Calculated properties

The recoil ejection of O from the surface of fluorinated α-Al2O3(0001), with 15.3 bridging F per nm², then modified (O replaced by 2 F: 0.7 per nm²) (primary knock-on atom O, 4.54 Å deeper than the outermost atom, 3 O–Al bonds to the slab, directed along the normal toward vacuum, 1.37 nm² cell, 0 K) was studied in r2SCAN+rVV10 on r2SCAN geometries (remark: not checked against measurements), where its frozen-atom removal energy (to take neutral O far away with every atom frozen) equals 10.38 eV.
Within PBEsol on r2SCAN geometries, the recoil ejection of HfF2 from the surface of OH-covered amorphous HfO$_{2}$ (6.7 nm⁻²) whose OH was then replaced by F at 3.3 nm⁻² (HfF$_{2}$ with its shared ligands kicked outward normal to the surface, its Hf bonded to 4 surface O atoms and its F atoms making 1 bonds to surface Hf, Hf 1.91 Å under the uppermost atom, 1.19 nm², 0 K) (remark: not checked against measurements; a learned potential made the glass) is found to have a frozen-atom removal energy (to take neutral HfF2 far away with every atom frozen) of 16.49 eV.
Within r2SCAN meta-GGA, the recoil ejection of GaCl from the surface of rearranged form of bare β-Ga2O3(010), then modified (O replaced by 2 Cl: 0.7 per nm²) (GaCl with its shared ligands kicked outward normal to the surface, its Ga bonded to 3 surface O atoms and its Cl atoms making 1 bonds to surface Ga, Ga 0.93 Å under the uppermost atom, 1.37 nm², 0 K) (remark: not checked against measurements) is found to have a frozen-atom removal energy (to take neutral GaCl far away with every atom frozen) of 7.67 eV.
Within r2SCAN+rVV10 on r2SCAN geometries, the recoil ejection of AlCl2 from the surface of pristine Al(111) after an uptake of 7.3 Cl atoms nm⁻² (center-of-mass impulse on AlCl2 along the outward normal, with its Al atom 2.07 Å below the highest atom and 2 Al-Cl bonds to the substrate, cell area 0.83 nm², T = 0 K) (remark: the same calculation in r2SCAN missed its lab check on differences between elements' cohesive energies) is found to have a frozen-atom removal energy (to take neutral AlCl2 far away with every atom frozen) of 4.44 eV.
Within r2SCAN+rVV10 on r2SCAN geometries, the recoil ejection of SiCl from the surface of Si$_{0.5}$Ge$_{0.5}$(100)-(2×1) fully H-terminated on the dimers, with 6.5 Cl per nm² on former H sites (whole SiCl group kicked along the outward surface normal, 3 Si–Ge bonds to the surface, group's Si atom 2.03 Å below the topmost atom, 1.22 nm² cell, 0 K) (remark: not checked against measurements) is found to have a frozen-atom removal energy (to take neutral SiCl far away with every atom frozen) of 5.88 eV.
Within PBEsol on r2SCAN geometries, the recoil ejection of CuCl from the surface of Cu(100), with half a layer of Cl in fourfold hollows (c(2×2)) (CuCl kicked as a unit along the outward surface normal, shared ligands included, bound by 8 Cu-Cu, 1 Cu-Cl and 3 Cl-Cu bonds, Cu 1.66 Å below the topmost atom, 1.01 nm² supercell, T = 0 K) (remark: the same calculation in r2SCAN missed its lab check on differences between elements' cohesive energies) is found to have a frozen-atom removal energy (to take neutral CuCl far away with every atom frozen) of 4.82 eV.
Within PBEsol on r2SCAN geometries, the recoil ejection of H from the surface of Si(110) with a monolayer of H in on-top sites (one per top-layer Si) (highest-lying H (1 H-Si bond to the surface) kicked 50° from the outward normal at a random open azimuth, 1.25 nm² in-plane cell, 0 K) (remark: the same calculation in r2SCAN missed its lab check on differences between elements' cohesive energies) is found to have a frozen-atom removal energy (to take neutral H far away with every atom frozen) of 3.49 eV.